BaAg2SnSe3Te [P1] by LDA => enthalpy of formation -0.6 eV per atom
ordered CsAl0.5Ga0.5C2O6 [P-1], +1% axial strain in the [100] direction by mBJ => median photon energy hν for optical transitions 15.41 eV